Calculated properties

Compound  Case  Theory  Remark  Result
aqueous Cd–Te oxidation reaction between Br2 and the Cd(OH)(H2O)2–TeH molecular cluster model of CdTe  3 more waters included explicitly, 1 mol dm⁻³ etchant, oxidation proceeds stepwise  ωB97M-V/C-PCM//B3LYP-D4  this method missed its lab check; rough, as its top isn't a saddle; the metal has fewer neighbors than in many solids, so may react far more easily than its film; the metal may hold too few waters; ωB97M-V's barriers on metals are below measured ones  Gibbs free energy barrier at 25 °C (largest rise from the reactants or any preceding minimum) 10.3 kJ mol⁻¹; log10 of the reaction rate per bond in 1/s from the Eyring equation at 25 °C with 1 M etchant 11.0
the aqueous cleavage of the Si-N bond of Si(NH2)(OH)2-NH2 (a cluster model of silicon nitride) by H2F3⁻  3 further explicit waters, etchant at 1 mol/L, an alternative to the lowest path found, associative path  DLPNO-CCSD(T)/CBS//B3LYP-D4 plus ωB97M-V/SMD solvation  this method missed its lab check; ωB97M-V's Si-N barriers are far below those from measured etch rates  Gibbs free energy barrier at 25 °C (largest rise from the reactants or any preceding minimum) 38.0 kJ mol⁻¹
HF-induced Ge-H bond rupture in the GeH(SiH3)2-H cluster of SiGe, with H3O⁺, in water  3 more waters included explicitly, 1 mol dm⁻³ etchant with its components already associated, proceeds directly with no adduct  ωB97M-V/SMD//B3LYP-D4  this method missed its lab check; ωB97M-V's barriers for Ge and SiGe are far above those from measured etch rates  Gibbs free energy barrier at 25 °C (largest rise from the reactants or any preceding minimum) 137.8 kJ mol⁻¹; log10(k_Eyring/s⁻¹) per bond at 25 °C with 1 mol/L pre-associated etchant -11.3
wet-etch step in which aqueous H2O2 breaks the Ti-O bond of the TiO2 cluster model Ti(OH)F2-OTi(OH)3 while keeping its own O-O bond  microsolvated by 3 extra waters, 1 mol/L etchant, metal binds the entering ligand first  LC-ωPBE-D3(BJ)/SMD//B3LYP-D4  this method missed its lab check; the metal has fewer neighbors than in many solids, so may react far more easily than its film; the metal may hold too few waters; ωB97M-V's barriers on metals are below measured ones; forms with a further bridge, which can be much lower, were left out  Gibbs free energy barrier at 25 °C (largest rise from the reactants or any preceding minimum) 37.2 kJ mol⁻¹; log10 of the reaction rate per bond in 1/s from the Eyring equation at 25 °C with 1 M etchant 6.3
Ge–Ge scission by F⁻ in aqueous media (germanium modeled as the Ge(GeH3)(OH)F–GeH3 cluster)  3 additional explicit water molecules, 1 M etchant, associative pathway, not the lowest path found  r2SCAN-D4/SMD//B3LYP-D4  this method missed its lab check; rough, as a constrained structure stands in for a saddle; ωB97M-V's barriers for Ge and SiGe are far above those from measured etch rates  Gibbs free energy barrier at 25 °C (largest rise from the reactants or any preceding minimum) 109.1 kJ mol⁻¹
wet-chemical oxidation of the Si-H bond in a Si(SiH3)3-H cluster representing silicon by aqueous HO2⁻  6 additional explicit water molecules, 1 M etchant, stepwise oxidation, alternative to the lowest pathway found  ωB97M-V/SMD//B3LYP-D4  this method missed its lab check; probably too high, as this functional overestimates saddles with a long O-O bond  Gibbs free energy barrier at 25 °C (largest rise from the reactants or any preceding minimum) 102.6 kJ mol⁻¹
aqueous cleavage of the Si-Si bond of Si(OH)3-SiH2PH2 (a cluster model of phosphorus-doped silicon) by water  alt. to lowest path found, associative mechanism, pure H₂O, 3 additional explicit H₂O  r2SCAN-D4/SMD//B3LYP-D4  this method missed its lab check  Gibbs free energy barrier at 25 °C (largest rise from the reactants or any preceding minimum) 93.7 kJ mol⁻¹
splitting of the germanium–oxygen bond in Ge(OH)3-OH by the joint action of HF and the H3O⁺ cation in water  3 additional explicit water molecules, 1 M preassociated etchant, alternative associative pathway, not the lowest path found  LC-ωPBE-D3(BJ)/SMD//B3LYP-D4  this method missed its lab check  Gibbs free energy barrier at 25 °C (largest rise from the reactants or any preceding minimum) 41.1 kJ mol⁻¹